r2SCAN+SOC gives ScTi2N3 (P-3m1) an enthalpy of formation of -2.04 eV/atom.
r2SCAN+rVV10 predicts that LiScRhSb (F-43m, cubic) has an enthalpy of formation of -0.94 eV/atom.
r2SCAN predicts that Sc3PbO (Pm-3m, cubic) has an enthalpy of formation of -1.52 eV/atom.
RPA@r2SCAN predicts that CoIr3Ge2 (P-6m2, hexagonal) has an enthalpy of formation of 0.01 eV/atom.
HSE06 predicts that TiZrBi (P4/nmm, tetragonal) has an enthalpy of formation of -0.19 eV/atom.
SevenNet-0 (machine-learned potential) predicts that CoPtNi2Si4 (Amm2) (Amm2 order with 60% unlike pairs) (remark: doubtful: it relaxed to a cell whose proportions differ from the given one's by over 8%) has an enthalpy of formation of -0.35 eV/atom.
PBEsol predicts that Zr4NbC5 (I4/m, tetragonal) has an enthalpy of formation of -0.89 eV/atom.
r2SCAN+rVV10 gives BSe (F-43m) an enthalpy of formation of 0.94 eV/atom.
PBEsol predicts that Fe3PtNi4 (Pmmm) has an enthalpy of formation of -0.05 eV/atom.
r2SCAN+D3(BJ) gives C6H6N2O2Se (P-1, triclinic) an enthalpy of formation of -0.17 eV/atom.
optB88-vdW gives W3TaS6Se2 (P3m1, trigonal) (remark: doubtful: it includes the strain energy of another functional's geometry) an enthalpy of formation of -0.92 eV/atom.
PBE+U gives PbCr3SnO9 (Cc) an enthalpy of formation of -1.81 eV/atom.
LDA predicts that NbMoSe4 (P-3m1, trigonal) (remark: doubtful: it includes the strain energy of another functional's geometry) has an enthalpy of formation of -0.77 eV/atom.
PET-OMAD-S (machine-learned potential) predicts that WTi2Mo2C5 (R3m, rhombohedral) has an enthalpy of formation of -0.36 eV/atom.
PBEsol predicts that SbIn3Se6 (P21/m, monoclinic) has an enthalpy of formation of -0.42 eV/atom.
MS2 gives SrBiFeSnO6 (R3, rhombohedral) (remark: not the ground state; doubtful: it includes the strain energy of another functional's geometry) an enthalpy of formation of -1.90 eV/atom.